Computed values

Within r2SCAN meta-GGA, Si_{Al} (site 3 of 4) in Ti₂TaAl₉ (P1̄) (1 out of 18) is found to have a density of states within about 0.4 eV of the Fermi level of 0.291 states/eV per atom.
Within HSE06 hybrid DFT, a neutral Ge vacancy in Nb4B2SnGe (P-6m2) (32-atom cell) is found to have a density of states within about 0.4 eV of the Fermi level of 0.409 states/eV per atom.
Within DFT-LDA, La8P4S3 (C2/m) is found to have a density of states within about 0.4 eV of the Fermi level of 0.612 states/eV per atom.
Within rSCAN, Pb substituting for Ge (8-fold site) in Ca5Ge3 (I4/mcm) (1 in 12) is found to have a density of states within about 0.4 eV of the Fermi level of 0.471 states/eV per atom.
Within rMS-RPBEl, a 2D form of TaWS₃Se (Cm) (2L) is found to have a density of states within about 0.2 eV of the Fermi level of 0.464 states/eV per atom.
The (010) facet of Hf₃Ni₂Zn₉ (Immm) (d_slab = 9.1 Å) was studied in vdW-DF (remark: doubtful: it includes the strain energy of another functional's geometry), where its surface energy equals 1.6 J/m2.
Within HSE06 hybrid DFT, the (101̄1) facet of tin sesquiselenide (R3̄c) (d_slab = 8.7 Å) (remark: doubtful: it includes the strain energy of another functional's geometry) is found to have a surface energy of 0.2 J/m2.
MgZr₆Bi₂ (P6̄2m) was studied in SevenNet-0 (machine-learned potential), where its volume equals 24 Å³/atom.
Within r²SCAN+D3(BJ), Pb_{Tl} in SrTl₂O₂ (R3̄m) (1 out of 14) (remark: doubtful) is found to have a lattice constant c of 27.67 Å.
Ti₂CrCN₂ (I4mm) was studied in DFT (PBEsol) (remark: not the ground state), where its density of states within about 0.4 eV of the Fermi level equals 0.398 states/eV per atom, its spin polarisation near the Fermi level equals 15.55 %, its shear modulus (Hill average) equals 191.7 GPa, its Young's modulus (Hill average) equals 467.5 GPa, its elastic constant C11 equals 529.1 GPa and its elastic constant C12 equals 174.5 GPa.
Within DFT (PBEsol), the (111) surface of Ba2MgH6 (Fm-3m) (4.6 Å film) is found to have a computed smallest direct gap of 3.173 eV.
Within r2SCAN meta-GGA, Sn substituting for In (10-fold site) in RhIn5 (I4/mcm) (1 in 20) is found to have a lattice constant a of 7.086 Å, a lattice constant c of 10.80 Å, a mean distance from the doped site to its 2 nearest neighbours of 2.676 Å and a change in volume per atom of 0.319 %.
Within r²SCAN+rVV10, neutral vanadium on the hafnium site (next to 12 Fe and 4 Hf) in Hf₃VFe₈ (R3m) (relative to the pure elements, supercell of 36 atoms) (remark: doubtful: it includes the strain energy of another functional's geometry) is found to have a defect formation energy of 1.0 eV.
Within DFT (PBEsol), the (100) facet of In₂Se₅ (I4/m) (d_slab = 3.6 Å) is found to have a surface energy of 0.4 J/m2.
Within r2SCAN meta-GGA, Hf₄Fe₄Ir₂Rh₂AlIn₃ (Fmm2) is found to have a density of states within about 0.4 eV of the Fermi level of 0.280 states/eV per atom and an energy of mixing from Hf2Fe2IrRhAl2 and Hf2Fe2IrRhIn2 in the P-4m2 structure of 2.492 meV/atom.
Mo_{Se} (q = 0) (site 8 of 8) in TaWMo₂Se₈ (Cm) (24-atom host supercell) was studied in GFN1-xTB (tight binding), where its density of states within about 0.4 eV of the Fermi level equals 0.147 states/eV per atom.
Within DFT-LDA, a (110) film of ScSbSe (about 11 Å thick (on the ordered crystal's own axes), with Y for the outermost Sc) is found to have a work function of 3.7 eV.
Within DFT (PBEsol), Ag₃MnF₇ (Cm) is found to have a volume of 14 Å³/atom.
Within HSE06 hybrid DFT, the (100) facet of SrMgHfPt₂ (I4̄m2) (d_slab = 8.7 Å) (remark: doubtful: it includes the strain energy of another functional's geometry) is found to have a surface energy of 1.2 J/m2.
P substituting for O (next to 1 Ga and 2 Sc) in ScGaO3 (C2/c) (1 in 24) was studied in r2SCAN meta-GGA, where its computed gap between filled and empty levels equals 1.008 eV.
Sb substituting for Mo (site 1 of 2) in Mo2VSnS8 (P3m1) (1 in 6) was studied in HSE06 hybrid DFT, where its density of states within about 0.4 eV of the Fermi level equals 0.141 states/eV per atom, its spin polarisation near the Fermi level equals 15.84 %, its net spin moment of the cell equals 3.074 μB and its largest spin moment on one atom equals 1.211 μB.
Within HSE06 hybrid DFT, beryllium diphosphide (P2₁/c) is found to have a computed band gap of 1.7 eV.
Within DFT (PBEsol), TiTa₂Nb₃Ge₃ (R3) is found to have a density of states within about 0.4 eV of the Fermi level of 0.567 states/eV per atom, an elastic constant C11 of 182.5 GPa, an elastic constant C12 of 129.5 GPa, an elastic constant C13 of 142.0 GPa, an elastic constant C33 of 240.2 GPa and an elastic constant C44 of 60.40 GPa.
ZrPd₃ (I4/mmm) was studied in DFT (PBEsol), where its density of states within about 0.2 eV of the Fermi level equals 0.383 states/eV per atom and its mean Fermi velocity equals 4.774 10⁵ m/s.
Within DFT (PBEsol), the (110) facet of ZrSi2-type hafnium digermanide (d_slab = 3.7 Å) is found to have a density of states within about 0.2 eV of the Fermi level of 0.780 states/eV per atom.
Ag substituting for Au in L10 AuCu (P4/mmm) (6.25% Ag) was studied in HSE06 hybrid DFT, where its density of states within about 0.4 eV of the Fermi level equals 0.218 states/eV per atom.
Within SevenNet-0 (machine-learned potential), MgPtNiAl (F4̄3m) is found to have a shear modulus (Hill average) of 21.77 GPa, a Young's modulus (Hill average) of 62.09 GPa, an elastic constant C11 of 147.9 GPa, an elastic constant C12 of 135.8 GPa, an elastic constant C44 of 47.41 GPa and a Poisson's ratio (Hill average) of 0.426.
Within PBEsol+SOC, the (0001) facet of MnIr₂Al₄ (R3̄m) (d_slab = 13.4 Å) (remark: doubtful: it includes the strain energy of another functional's geometry) is found to have a surface energy of 1.8 J/m2.
Within HSE06+D3, a 2D form of LiTlCl₄ (C2/m) (2L) is found to have a cleavage energy of 0.1 J/m2.
The (100) facet of Ga₂Al₃O₈ (C2/m) (d_slab = 9.0 Å) was studied in DFT-LDA, where its work function equals 7.2 eV.
The (100) facet of Cr₄Ga (I4/m) (d_slab = 9.5 Å) was studied in DFT (PBEsol) (remark: doubtful), where its density of states within about 0.2 eV of the Fermi level equals 0.633 states/eV per atom, its spin polarisation near the Fermi level equals -17.78 % and its largest spin moment on one atom equals 1.767 μB.
Within DFT-LDA, Mg₂Sc₃Ni₃ (P6₃/mcm) is found to have a density of states within about 0.4 eV of the Fermi level of 0.810 states/eV per atom.